ScAlPAs (R3m, rhombohedral) | DFT-PBEsol | hole conductivity effective mass (directional harmonic mean) 0.383 m0 | G_VRH 8.85 GPa | Hill Young's modulus EH 25.45 GPa | elastic tensor component C11 98.09 GPa | elastic tensor component C12 51.26 GPa